Relaxed structures from a DFT study of these cases:
- a Ga vacancy with added H near the interface of Al2O3 on GaN(0001)
- a Ga vacancy near the interface of Al2O3 on GaN(0001)

They can include metastable forms and reference structures, such as a clean host or a free molecule. Learned potentials proposed many of the starting structures, and made any amorphous part.

A periodic cell (Al52Ga74H5N75O79, charge +5, net moment 1 μB), relaxed in r2SCAN:
285
Lattice="11.4785 0 0 -0.4415 11.47 0 -0.3313 -0.3754 23.6772" pbc="T T T"
N 7.877 5.488 0.043
N 0.816 10.083 0.036
N 8.755 2.452 0.099
N 2.541 4.004 0.077
N 10.967 4.786 0.127
N 6.559 0.167 0.241
N 0.351 1.693 0.177
N 4.771 6.256 0.172
N 1.707 7.056 0.244
N 6.984 8.546 0.162
N 3.934 9.357 0.211
N 10.055 7.83 0.275
N 9.173 10.899 0.253
Ga 5.178 1.479 0.671
Ga 2.173 2.195 0.681
Ga 7.365 3.734 0.665
Ga 4.321 4.469 0.748
Ga 2.564 10.624 0.729
Ga 8.319 0.73 0.842
Ga 10.485 3.013 0.756
Ga 1.237 5.246 0.794
Ga 9.587 6.011 0.794
Ga 6.57 6.75 0.778
Ga 3.498 7.569 0.817
Ga 0.353 8.347 0.802
Ga 5.692 9.826 0.838
Ga 10.98 11.341 0.765
Ga 8.706 9.095 0.866
N 5.202 1.454 2.668
N 2.125 2.221 2.658
N 10.506 2.986 2.716
N 7.402 3.737 2.674
N 4.316 4.506 2.716
N 1.233 5.272 2.74
N 6.538 6.805 2.744
N 0.354 8.319 2.742
N 2.553 10.637 2.703
N 10.963 11.392 2.723
N 8.301 0.7 2.782
N 9.613 6.024 2.75
N 3.444 7.576 2.762
N 8.733 9.112 2.804
N 5.658 9.869 2.783
Ga 3.444 0.959 3.31
Ga 0.369 1.72 3.322
Ga 5.651 3.228 3.331
Ga 0.798 10.099 3.321
Ga 6.526 0.198 3.376
Ga 8.737 2.493 3.366
Ga 2.558 3.991 3.351
Ga 10.948 4.76 3.378
Ga 7.848 5.505 3.359
Ga 4.773 6.289 3.363
Ga 1.68 7.048 3.379
Ga 10.059 7.808 3.372
Ga 6.973 8.584 3.415
Ga 3.879 9.369 3.364
Ga 9.198 10.897 3.389
N 6.53 0.208 5.342
N 3.42 0.98 5.286
N 0.366 1.732 5.297
N 8.74 2.485 5.334
N 5.635 3.25 5.3
N 2.541 4.021 5.319
N 10.935 4.768 5.344
N 7.833 5.537 5.317
N 4.749 6.337 5.325
N 1.657 7.058 5.334
N 10.04 7.82 5.332
N 3.841 9.402 5.348
N 0.772 10.076 5.267
N 6.965 8.631 5.373
N 9.223 10.909 5.375
Ga 2.486 10.682 5.837
Ga -0.017 -0.061 5.859
Ga 5.184 1.475 5.931
Ga 7.399 3.757 5.943
Ga 4.313 4.542 5.917
Ga 3.407 7.604 5.95
Ga 0.321 8.315 5.938
Ga 8.308 0.699 5.969
Ga 2.111 2.253 5.954
Ga 10.507 2.982 5.956
Ga 1.214 5.286 5.978
Ga 9.593 6.039 5.957
Ga 6.524 6.83 5.952
Ga 8.752 9.118 5.978
Ga 5.613 9.903 5.967
N 2.168 10.767 7.847
N 8.347 0.661 7.947
N 5.155 1.468 7.9
N 2.1 2.276 7.944
N 10.512 2.947 7.937
N 7.397 3.749 7.9
N 4.305 4.575 7.868
N 9.568 6.026 7.918
N 6.523 6.869 7.906
N 3.363 7.652 7.92
N 0.263 8.201 7.905
N 5.532 9.932 7.935
N -0.104 11.337 7.87
N 1.19 5.295 7.965
N 8.772 9.138 7.953
H 0.461 9.112 8.306
Ga 8.72 2.476 8.547
Ga 5.616 3.288 8.5
Ga 2.569 4.072 8.543
Ga 4.744 6.368 8.487
Ga 6.941 8.671 8.523
N 0.991 10.874 8.471
Ga 6.508 0.23 8.565
Ga 10.879 4.779 8.575
Ga 7.806 5.547 8.552
Ga 1.646 7.068 8.609
Ga 9.999 7.768 8.624
Ga 3.775 9.404 8.598
Ga 3.433 1.11 8.656
Ga 0.387 1.827 8.694
Ga 9.212 10.87 8.663
N 5.581 3.295 10.424
N 4.732 6.393 10.41
N 6.456 0.292 10.509
N 8.702 2.492 10.481
N 2.567 4.059 10.501
N 10.84 4.792 10.548
N 7.778 5.572 10.514
N 6.971 8.741 10.458
N 3.747 9.464 10.529
N 3.338 0.968 10.579
N 0.322 1.708 10.643
N 1.634 7.133 10.603
N 10.046 7.799 10.585
N 9.262 10.934 10.596
Ga 7.343 3.764 11.049
Ga 1.18 5.286 11.018
Ga 6.479 6.916 11.037
Ga 4.349 4.619 11.072
Ga 3.443 7.636 11.129
Ga 5.601 9.974 11.079
Ga 8.238 0.727 11.175
Ga 5.129 1.57 11.188
Ga 2.098 2.321 11.226
Ga 10.417 3.003 11.155
Ga 8.76 9.147 11.154
Ga 9.489 6.037 11.296
Ga 2.504 10.699 11.332
Ga 0.26 8.227 11.422
O 0.691 10.101 11.382
Ga -0.166 0.026 11.519
H 8.304 0.587 12.701
O 1.018 5.108 12.833
O 6.563 7.408 12.794
O 7.249 3.383 12.858
O 4.706 4.778 12.919
O 3.863 7.556 12.915
O 5.37 10.021 12.907
O 4.766 1.922 12.956
O 1.766 2.559 13.027
O 9.132 8.96 12.988
O 10.318 3.009 13.073
O 9.003 6.137 13.157
O 2.591 10.937 13.249
O 0.191 7.881 13.319
O -0.057 0.101 13.538
Al 8.1 7.653 13.639
Al 5.546 3.315 13.755
Al 0.395 3.688 13.787
Al 5.317 8.355 13.842
Al 8.632 2.897 13.883
Al 4.002 6.085 13.919
Al 0.816 6.375 14.036
Al 4.244 10.856 13.996
Al 1.141 11.152 14.306
Al 10.472 8.955 14.36
Al 2.735 2.503 14.512
O 8.57 1.281 14.708
O -0.361 5.215 14.82
O 2.427 6.181 14.77
Al 10.135 0.42 14.921
O 6.989 8.537 14.852
O 4.088 3.564 15.019
Al 9.282 5.698 14.96
O 5.096 6.831 15.045
O 4.328 9.422 15.026
O 5.216 0.607 15.146
O 6.629 2.929 15.199
O 8.961 3.964 15.187
O 9.646 7.555 15.2
O 0.592 9.736 15.239
O 1.295 3.29 15.328
O 9.401 10.196 15.252
O 2.193 0.971 15.39
Al 6.929 1.14 15.564
O 7.52 5.866 15.691
Al 7.922 9.576 15.971
Al 6.499 7.249 16.156
O 10.812 1.346 16.282
Al 7.467 4.124 16.324
O 6.999 10.969 16.387
Al 2.423 6.49 16.523
Al 0.992 2.006 16.633
Al -0.158 5.002 16.622
Al 4.346 3.962 16.746
Al 4.086 9.143 16.718
Al 4.655 0.88 16.823
O 0.737 6.445 16.839
O 2.557 8.242 16.774
Al 0.972 9.141 16.917
O 9.719 5.743 17.029
O 7.95 8.225 17.117
Al 9.603 7.539 17.175
O 6.275 1.46 17.286
O 3.807 2.356 17.33
O 5.943 4.456 17.384
O 3.242 5.211 17.412
O 5.313 7.994 17.355
O 10.78 8.875 17.419
O -0.005 3.455 17.473
O 4.02 10.739 17.532
Al 9.868 2.306 17.681
O 8.604 3.588 17.705
Al 7.279 0.258 17.997
O 1.59 1.421 18.238
O 8.836 0.927 18.25
O 1.598 9.851 18.469
Al 9.086 5.073 18.677
O 9.766 7.285 19.039
Al 3.295 2.314 19.07
Al 5.094 7.643 19.083
Al 10.308 9.251 19.142
Al 5.899 4.603 19.216
O 6.006 10.796 19.244
Al 1.578 -0.054 19.255
O -0.575 10.973 19.296
O 10.591 2.126 19.365
Al 0.317 3.413 19.41
O 2.131 3.696 19.355
O 10.744 4.921 19.432
Al 2.935 5.323 19.386
O 4.665 5.979 19.43
O 1.696 6.646 19.422
O 3.786 8.804 19.425
O 8.721 10.079 19.373
Al 4.185 10.633 19.443
Al 9.914 0.457 19.596
O 3.479 0.574 19.635
O 4.813 3.249 19.683
O 7.576 5.104 19.664
Al 1.982 8.44 19.669
Al -0.171 6.65 19.814
O 6.525 8.055 19.941
Al 7.159 9.637 19.875
O 0.178 8.502 20.111
O 1.628 -0.302 21.146
O 9.302 0.626 21.318
O 6.748 2.075 21.323
O 0.527 3.559 21.318
O 3.046 5.134 21.311
O 4.048 10.601 21.363
O 3.399 2.278 21.529
Al 5.255 2.927 21.542
O 5.83 4.759 21.516
O 2.09 8.633 21.492
O 8.988 3.838 21.573
Al 7.629 5.104 21.627
O 10.809 6.293 21.551
O 7.26 9.727 21.643
Al 3.208 0.439 21.677
O 8.037 6.884 21.717
O 10.05 9.251 21.736
O 4.858 7.622 21.753
Al 0.506 9.565 21.755
Al 8.364 2.119 21.876
Al 2.235 3.636 21.859
Al 10.626 4.504 21.918
Al 6.655 8.041 21.889
Al 4.496 5.88 21.975
Al 3.706 8.982 22.033
Al 9.646 7.51 22.113
Al 8.784 10.477 22.096
H 0.003 1.308 22.832
H 6.259 -0.248 22.895
H 1.388 6.702 22.899
N 5.273 2.858 23.643
N 3.118 0.509 23.654

A periodic cell (Al52Ga74H5N75O79, charge +5, net moment 1 μB), relaxed in r2SCAN:
285
Lattice="11.4785 0 0 -0.4415 11.47 0 -0.3313 -0.3754 23.6772" pbc="T T T"
N 7.871 5.494 0.043
N 0.812 10.088 0.043
N 8.755 2.452 0.103
N 2.54 4.009 0.087
N 10.966 4.788 0.146
N 6.556 0.169 0.248
N 0.351 1.696 0.19
N 4.765 6.263 0.181
N 6.976 8.553 0.165
N 3.924 9.361 0.218
N 1.701 7.06 0.257
N 10.053 7.834 0.283
N 9.173 10.901 0.263
Ga 5.182 1.484 0.671
Ga 2.173 2.2 0.69
Ga 7.369 3.736 0.664
Ga 2.563 10.629 0.735
Ga 8.316 0.731 0.845
Ga 10.482 3.011 0.766
Ga 4.327 4.47 0.751
Ga 1.238 5.247 0.804
Ga 9.581 6.009 0.799
Ga 6.57 6.751 0.777
Ga 3.496 7.57 0.824
Ga 0.35 8.35 0.811
Ga 5.688 9.829 0.841
Ga 10.978 11.345 0.773
Ga 8.699 9.096 0.869
N 5.199 1.457 2.676
N 2.122 2.224 2.672
N 10.503 2.987 2.728
N 7.401 3.739 2.68
N 4.316 4.508 2.725
N 6.536 6.806 2.749
N 2.55 10.642 2.715
N 10.958 11.396 2.735
N 8.298 0.702 2.789
N 1.231 5.275 2.752
N 9.61 6.026 2.758
N 3.442 7.581 2.774
N 0.351 8.328 2.757
N 8.726 9.114 2.811
N 5.652 9.871 2.793
Ga 3.442 0.964 3.308
Ga 0.363 1.724 3.319
Ga 5.647 3.234 3.323
Ga 2.557 3.999 3.345
Ga 0.794 10.111 3.318
Ga 6.519 0.202 3.368
Ga 8.729 2.498 3.359
Ga 10.942 4.767 3.372
Ga 7.839 5.511 3.351
Ga 4.769 6.293 3.354
Ga 1.677 7.053 3.371
Ga 10.05 7.813 3.361
Ga 6.963 8.586 3.407
Ga 3.872 9.374 3.359
Ga 9.188 10.9 3.38
N 6.528 0.206 5.348
N 3.418 0.975 5.306
N 0.361 1.727 5.312
N 8.738 2.484 5.34
N 5.634 3.248 5.306
N 2.539 4.021 5.327
N 7.833 5.538 5.322
N 4.749 6.335 5.33
N 1.658 7.062 5.337
N 10.037 7.824 5.332
N 0.77 10.092 5.286
N 10.935 4.77 5.35
N 6.959 8.629 5.379
N 3.835 9.403 5.367
N 9.216 10.906 5.383
Ga 2.487 10.681 5.841
Ga -0.034 -0.059 5.854
Ga 5.189 1.473 5.922
Ga 2.109 2.251 5.939
Ga 10.502 2.985 5.943
Ga 7.4 3.757 5.932
Ga 4.315 4.538 5.906
Ga 9.593 6.041 5.944
Ga 6.524 6.826 5.942
Ga 3.411 7.598 5.941
Ga 0.322 8.325 5.912
Ga 8.305 0.7 5.961
Ga 1.214 5.289 5.965
Ga 8.745 9.115 5.968
Ga 5.615 9.902 5.959
N 5.154 1.454 7.904
N 2.095 2.26 7.945
N 10.514 2.947 7.939
N 7.4 3.748 7.9
N 4.306 4.564 7.869
N 9.574 6.033 7.919
N 6.524 6.864 7.908
N 3.375 7.637 7.924
N 0.251 8.132 7.861
N 5.529 9.928 7.94
N 2.114 10.706 7.919
N -0.157 11.271 7.926
N 8.356 0.655 7.951
N 1.193 5.296 7.969
N 8.761 9.135 7.955
Ga 8.72 2.473 8.535
Ga 5.62 3.28 8.488
Ga 2.574 4.069 8.535
Ga 7.807 5.547 8.542
Ga 4.752 6.355 8.481
Ga 6.939 8.665 8.515
N 0.903 10.665 8.472
Ga 6.518 0.222 8.555
Ga 3.428 1.098 8.632
Ga 10.882 4.783 8.564
Ga 1.661 7.082 8.601
Ga 9.997 7.79 8.613
Ga 3.774 9.388 8.586
Ga 9.242 10.863 8.637
Ga 0.386 1.821 8.668
H 0.716 10.206 10.068
N 5.588 3.294 10.417
N 4.743 6.385 10.412
N 6.463 0.288 10.507
N 8.707 2.493 10.476
N 2.577 4.049 10.498
N 10.845 4.8 10.545
N 7.779 5.567 10.511
N 6.985 8.733 10.458
N 3.778 9.448 10.528
N 3.351 0.973 10.569
N 0.325 1.718 10.635
N 1.654 7.117 10.602
N 10.04 7.794 10.582
N 9.27 10.93 10.592
Ga 7.347 3.761 11.043
Ga 1.192 5.264 11.014
Ga 6.487 6.912 11.04
Ga 10.412 3.022 11.146
Ga 4.36 4.614 11.069
Ga 3.463 7.624 11.132
Ga 5.633 9.965 11.078
O 0.723 10.127 11.098
Ga 8.238 0.732 11.164
Ga 5.154 1.579 11.178
Ga 2.105 2.321 11.224
Ga 8.761 9.149 11.157
Ga 9.478 6.023 11.295
Ga 0.241 8.103 11.42
Ga 2.652 10.729 11.359
Ga 11.231 0.119 11.559
H 8.344 0.582 12.688
O 1.014 5.117 12.831
O 6.576 7.412 12.796
O 7.245 3.368 12.851
O 4.71 4.764 12.919
O 3.876 7.555 12.915
O 5.359 10.028 12.903
O 4.773 1.895 12.951
O 1.767 2.553 13.024
O 9.142 8.96 12.986
O 10.322 2.989 13.07
O 9.014 6.133 13.156
O 2.572 10.891 13.242
O 0.219 7.904 13.306
O -0.04 0.04 13.499
Al 8.112 7.648 13.653
Al 5.546 3.299 13.76
Al 0.391 3.693 13.79
Al 5.325 8.356 13.848
Al 8.622 2.895 13.886
Al 4.019 6.08 13.915
Al 4.253 10.859 14.013
Al 0.825 6.376 14.056
Al 1.147 11.139 14.333
Al 10.464 8.967 14.363
Al 2.732 2.503 14.516
O 8.559 1.273 14.7
O -0.357 5.204 14.813
O 2.446 6.175 14.756
Al 10.114 0.423 14.941
O 6.989 8.546 14.851
O 4.095 3.548 15.022
Al 9.287 5.691 14.973
O 5.103 6.833 15.042
O 4.334 9.425 15.032
O 5.21 0.613 15.159
O 6.638 2.929 15.199
O 8.96 3.958 15.186
O 9.642 7.563 15.179
O 0.58 9.725 15.246
O 1.3 3.285 15.322
O 9.395 10.2 15.253
O 2.2 0.964 15.378
Al 6.925 1.143 15.579
O 7.52 5.869 15.682
Al 7.913 9.58 15.98
Al 6.499 7.248 16.162
O 10.813 1.357 16.268
Al 7.467 4.13 16.337
O 7.002 10.978 16.4
Al 2.442 6.5 16.51
Al 0.987 2.018 16.644
Al -0.148 5.02 16.626
Al 4.092 9.151 16.732
Al 4.654 0.887 16.846
Al 4.345 3.96 16.756
O 0.739 6.49 16.761
O 2.566 8.249 16.762
Al 0.965 9.109 16.927
O 9.727 5.755 16.988
O 7.946 8.218 17.108
Al 9.596 7.54 17.172
O 6.277 1.467 17.294
O 3.802 2.359 17.345
O 5.943 4.46 17.387
O 3.233 5.211 17.397
O 5.315 7.994 17.357
O 10.764 8.87 17.428
O 0.002 3.464 17.459
O 4.021 10.743 17.538
Al 9.865 2.345 17.697
O 8.612 3.632 17.715
Al 7.285 0.27 18.015
O 8.84 0.954 18.248
O 1.58 1.412 18.227
O 1.582 9.842 18.466
Al 9.093 5.147 18.692
O 9.736 7.221 19.019
Al 3.311 2.323 19.104
Al 5.09 7.647 19.092
Al 10.303 9.275 19.147
Al 5.905 4.612 19.236
Al 1.58 -0.053 19.254
O 2.133 3.7 19.341
O 8.708 10.084 19.336
O 6.003 10.807 19.252
O -0.58 10.983 19.299
O 10.6 2.142 19.365
Al 0.325 3.428 19.423
O 10.77 4.933 19.394
Al 2.934 5.326 19.395
O 4.659 5.981 19.413
O 1.69 6.648 19.4
O 3.776 8.807 19.411
Al 4.182 10.634 19.458
Al 9.916 0.478 19.599
O 3.473 0.571 19.627
O 4.822 3.252 19.689
O 7.577 5.124 19.672
Al 1.973 8.439 19.671
Al -0.177 6.646 19.821
O 6.521 8.066 19.942
Al 7.158 9.646 19.883
O 0.156 8.486 20.095
O 1.624 -0.304 21.144
O 9.302 0.629 21.314
O 6.755 2.086 21.315
O 0.529 3.58 21.319
O 3.044 5.139 21.31
O 4.034 10.598 21.364
O 3.384 2.281 21.509
O 5.826 4.771 21.51
O 10.794 6.288 21.548
O 2.076 8.633 21.486
Al 5.264 2.933 21.565
O 8.993 3.846 21.576
O 7.268 9.735 21.644
Al 3.197 0.442 21.695
Al 7.627 5.115 21.651
O 8.034 6.898 21.718
O 4.848 7.627 21.746
O 10.047 9.258 21.725
Al 0.5 9.572 21.773
Al 8.365 2.126 21.888
Al 2.233 3.644 21.882
Al 6.65 8.051 21.904
Al 10.624 4.504 21.953
Al 4.49 5.885 21.994
Al 3.692 8.982 22.048
Al 9.641 7.515 22.128
Al 8.786 10.487 22.113
H 0.002 1.312 22.845
H 6.259 -0.247 22.904
H 1.381 6.707 22.913
N 5.27 2.863 23.641
N 3.114 0.516 23.658

A periodic cell (Al52Ga74H5N75O79, charge +5, net moment 1 μB), relaxed in r2SCAN:
285
Lattice="11.4785 0 0 -0.4415 11.47 0 -0.3313 -0.3754 23.6772" pbc="T T T"
N 7.876 5.505 0.045
N 0.819 10.106 0.04
N 8.758 2.465 0.098
N 2.543 4.026 0.082
N 10.968 4.805 0.139
N 6.56 0.18 0.238
N 0.354 1.724 0.163
N 4.768 6.274 0.176
N 6.986 8.559 0.162
N 3.94 9.367 0.206
N 9.166 10.909 0.247
N 1.703 7.076 0.258
N 10.061 7.844 0.282
Ga 5.192 1.5 0.656
Ga 2.178 2.215 0.667
Ga 7.373 3.748 0.658
Ga 4.33 4.483 0.743
Ga 2.589 10.648 0.691
Ga 10.969 11.376 0.721
Ga 8.318 0.745 0.831
Ga 10.482 3.032 0.754
Ga 1.238 5.261 0.798
Ga 9.586 6.022 0.796
Ga 6.572 6.76 0.772
Ga 3.5 7.58 0.815
Ga 0.354 8.365 0.801
Ga 5.702 9.838 0.828
Ga 8.706 9.103 0.861
N 11.381 -0.027 2.687
N 5.217 1.477 2.664
N 2.125 2.241 2.658
N 10.502 3.011 2.721
N 7.409 3.752 2.675
N 4.319 4.521 2.72
N 6.534 6.816 2.748
N 2.596 10.675 2.671
N 8.299 0.714 2.78
N 1.229 5.298 2.754
N 9.616 6.048 2.762
N 3.436 7.589 2.771
N 0.362 8.378 2.767
N 8.736 9.118 2.809
N 5.666 9.88 2.783
Ga 0.819 10.2 3.168
Ga 3.462 0.997 3.28
Ga 0.363 1.757 3.298
Ga 5.656 3.251 3.319
Ga 2.56 4.017 3.335
Ga 7.84 5.523 3.344
Ga 3.887 9.378 3.33
Ga 6.523 0.211 3.361
Ga 8.73 2.509 3.355
Ga 10.941 4.785 3.374
Ga 4.767 6.303 3.355
Ga 1.668 7.078 3.373
Ga 10.066 7.831 3.364
Ga 6.97 8.59 3.405
Ga 9.183 10.908 3.352
H 0.74 9.331 5.221
N 0.857 10.332 5.156
N 6.527 0.204 5.342
N 3.45 1.016 5.287
N 0.361 1.749 5.304
N 8.738 2.482 5.338
N 5.639 3.258 5.3
N 2.551 4.011 5.316
N 7.804 5.528 5.316
N 4.734 6.339 5.33
N 1.645 7.048 5.349
N 10.012 7.797 5.341
N 3.85 9.386 5.344
N 10.93 4.776 5.357
N 6.964 8.622 5.375
N 9.204 10.892 5.365
Ga 11.389 -0.016 5.809
Ga 2.599 10.725 5.792
Ga 5.212 1.493 5.932
Ga 2.117 2.252 5.948
Ga 7.395 3.749 5.945
Ga 4.321 4.54 5.916
Ga 8.297 0.7 5.965
Ga 10.494 2.992 5.96
Ga 1.231 5.228 5.99
Ga 9.535 5.991 5.97
Ga 6.509 6.825 5.953
Ga 3.402 7.594 5.968
Ga 8.738 9.106 5.994
Ga 5.629 9.896 5.963
Ga 0.179 7.848 6.23
N 8.342 0.65 7.947
N 5.15 1.454 7.904
N 2.096 2.263 7.939
N 10.512 2.942 7.943
N 7.399 3.742 7.907
N 4.303 4.554 7.872
N 9.567 6.036 7.935
N 6.515 6.851 7.912
N 3.365 7.619 7.932
N 5.529 9.918 7.936
N 2.142 10.707 7.891
N -0.14 11.274 7.907
N 1.195 5.296 7.98
N 0.276 8.258 8.011
N 8.751 9.115 7.962
N 0.91 10.622 8.251
Ga 5.619 3.278 8.506
Ga 4.743 6.34 8.499
Ga 6.933 8.646 8.534
Ga 6.501 0.217 8.571
Ga 8.719 2.467 8.553
Ga 2.569 4.074 8.557
Ga 10.879 4.786 8.587
Ga 7.808 5.544 8.567
Ga 3.804 9.34 8.613
Ga 3.427 1.111 8.653
Ga 0.393 1.832 8.69
Ga 1.629 7.113 8.662
Ga 10.033 7.803 8.676
Ga 9.167 10.832 8.674
N 5.579 3.283 10.428
N 4.735 6.379 10.422
N 6.452 0.282 10.514
N 8.701 2.48 10.487
N 2.567 4.045 10.511
N 7.778 5.561 10.527
N 6.967 8.728 10.468
N 3.755 9.447 10.535
N 3.331 0.95 10.572
N 0.32 1.693 10.634
N 10.841 4.784 10.559
N 1.642 7.119 10.644
N 10.038 7.789 10.625
N 9.254 10.922 10.6
Ga 1.18 5.274 11.036
Ga 7.343 3.753 11.054
Ga 4.35 4.606 11.085
Ga 6.48 6.902 11.058
Ga 5.606 9.963 11.092
Ga 8.234 0.719 11.184
Ga 5.127 1.561 11.192
Ga 2.095 2.308 11.231
Ga 10.415 2.995 11.162
Ga 3.45 7.619 11.151
Ga 8.751 9.136 11.18
Ga 9.488 6.026 11.317
O 0.699 10.108 11.315
Ga 2.519 10.683 11.342
Ga 0.262 8.227 11.426
Ga 11.307 0.015 11.522
H 8.298 0.564 12.707
O 1.014 5.102 12.848
O 6.574 7.405 12.809
O 7.244 3.368 12.86
O 4.711 4.777 12.927
O 3.877 7.554 12.93
O 5.37 10.019 12.916
O 4.744 1.927 12.954
O 1.759 2.546 13.027
O 9.126 8.964 13.007
O 10.316 3 13.078
O 9.005 6.128 13.173
O 0.194 7.888 13.328
O 2.59 10.921 13.25
O -0.054 0.082 13.53
Al 8.108 7.646 13.666
Al 5.544 3.31 13.764
Al 0.391 3.685 13.801
Al 8.625 2.896 13.894
Al 4.009 6.081 13.933
Al 5.326 8.352 13.859
Al 0.814 6.377 14.049
Al 4.243 10.849 14.009
Al 1.144 11.149 14.314
Al 10.472 8.959 14.372
Al 2.74 2.498 14.509
O 8.568 1.275 14.707
O -0.36 5.21 14.833
O 2.431 6.183 14.771
Al 10.135 0.42 14.927
O 6.988 8.539 14.865
O 4.091 3.561 15.024
Al 9.284 5.693 14.979
O 4.332 9.42 15.038
O 5.215 0.611 15.147
O 5.1 6.827 15.058
O 6.634 2.928 15.2
O 8.96 3.96 15.197
O 9.639 7.558 15.202
O 0.591 9.736 15.246
O 1.306 3.285 15.326
O 9.402 10.199 15.264
O 2.203 0.966 15.388
Al 6.93 1.138 15.57
O 7.521 5.868 15.697
Al 7.92 9.58 15.983
Al 6.501 7.249 16.172
O 10.817 1.355 16.276
Al 7.464 4.125 16.334
O 6.997 10.973 16.395
Al 2.427 6.501 16.525
Al 0.997 2.013 16.638
Al -0.156 5.018 16.639
Al 4.089 9.15 16.733
Al 4.653 0.888 16.829
Al 4.344 3.967 16.754
O 0.735 6.47 16.821
O 2.561 8.25 16.777
Al 0.972 9.139 16.925
O 9.718 5.752 17.03
O 7.949 8.227 17.125
Al 9.603 7.547 17.186
O 6.276 1.466 17.287
O 3.806 2.363 17.34
O 5.942 4.46 17.388
O 3.237 5.217 17.41
O 5.315 8 17.364
O 10.776 8.883 17.424
O 0 3.463 17.469
O 4.021 10.749 17.536
Al 9.873 2.32 17.683
O 8.606 3.599 17.712
Al 7.282 0.269 18.004
O 8.841 0.938 18.245
O 1.588 1.425 18.237
O 1.597 9.857 18.47
Al 9.086 5.086 18.686
O 9.766 7.292 19.042
Al 3.304 2.328 19.088
Al 5.095 7.651 19.093
Al 10.308 9.262 19.148
Al 5.902 4.615 19.228
O 6.007 10.805 19.246
Al 1.579 -0.046 19.256
O -0.575 10.982 19.299
O 10.594 2.138 19.365
Al 0.32 3.426 19.417
O 2.131 3.707 19.352
O 10.754 4.936 19.417
Al 2.935 5.333 19.391
O 4.663 5.987 19.423
O 1.696 6.657 19.416
O 3.786 8.814 19.424
O 8.719 10.089 19.366
Al 4.187 10.643 19.449
Al 9.916 0.47 19.596
O 3.481 0.584 19.635
O 4.818 3.26 19.687
O 7.578 5.118 19.669
Al 1.983 8.45 19.672
Al -0.169 6.66 19.82
O 6.531 8.06 19.94
Al 7.16 9.643 19.873
O 0.178 8.51 20.113
O 1.63 -0.292 21.145
O 9.302 0.637 21.314
O 6.755 2.094 21.317
O 0.528 3.577 21.321
O 3.046 5.15 21.311
O 4.048 10.611 21.362
O 3.393 2.296 21.516
O 5.831 4.778 21.514
O 2.091 8.644 21.493
Al 5.263 2.943 21.555
O 8.994 3.853 21.575
Al 7.631 5.12 21.646
O 10.81 6.302 21.553
O 7.258 9.739 21.639
Al 3.21 0.456 21.674
O 8.044 6.9 21.719
O 4.861 7.632 21.745
O 10.051 9.263 21.734
Al 0.508 9.578 21.757
Al 8.367 2.133 21.88
Al 2.235 3.655 21.869
Al 10.628 4.517 21.937
Al 6.658 8.052 21.895
Al 4.495 5.893 21.986
Al 3.711 8.991 22.032
Al 9.65 7.522 22.121
Al 8.779 10.488 22.093
H 0.006 1.36 22.818
H 6.262 -0.238 22.893
H 1.379 6.722 22.913
N 3.124 0.537 23.642
N 5.276 2.878 23.639
